Simulation summary

monoclinic Ir2 Ni2 Pt1 (C2/m)
functional: DFT (r2SCAN)
net magnetic moment μ: 0.0 μB per atom

tetragonal F2 H2 K2 Mg1 (I4/mmm)
functional: DFT (r2SCAN)
net magnetic moment μ: 0.0 μB per atom

orthorhombic Au1 La1 O3 (Pbcm)
functional: DFT (r2SCAN)
net magnetic moment μ: 0.0 μB per atom

Zr3B2N2 (R3m)
functional: DFT (r2SCAN)
net magnetic moment μ: 0.0 μB per atom

orthorhombic Ca1 La3 O14 Rh4 (Pmma)
functional: DFT (r2SCAN)
remark: the magnetic order is undecided
net magnetic moment μ: 0.0 μB per atom

rhombohedral ordered In₀.₅Al₀.₅O (R3̄m)
functional: DFT (r2SCAN)
net magnetic moment μ: 0.0 μB per atom

monoclinic Be1 P2 (P2₁)
functional: hybrid DFT (HSE06)
net magnetic moment μ: 0.0 μB per atom

orthorhombic B6 Ca1 Co1 Fe1 (Imm2)
functional: DFT (r2SCAN)
net magnetic moment μ: 0.0 μB per atom

HfMo2O8 (P-3m1)
functional: DFT (r2SCAN)
net magnetic moment μ: 0.0 μB per atom

monoclinic Al1 Na1 Ni2 O6 (C2/m)
functional: DFT (r2SCAN)
net magnetic moment μ: 0.0 μB per atom

orthorhombic ordered In₀.₅GaAl₀.₅BiSb (Fmm2)
functional: DFT (r2SCAN)
net magnetic moment μ: 0.0 μB per atom

orthorhombic Ni1 Sc1 Zr1 (Fmmm)
functional: DFT (r2SCAN)
net magnetic moment μ: 0.0 μB per atom

ilmenite (FeTiO₃)
functional: DFT (r2SCAN)
net magnetic moment μ: 0.8 μB per atom

hexagonal C3 In1 Zr4 (P6₃/mmc)
functional: DFT-PBEsol
net magnetic moment μ: 0.0 μB per atom

orthorhombic C1 N4 Si2 (Aea2)
functional: PBE0
net magnetic moment μ: 0.0 μB per atom

orthorhombic Al2 Mg1 O10 Ti3 (Amm2)
functional: hybrid DFT (HSE06)
net magnetic moment μ: 0.0 μB per atom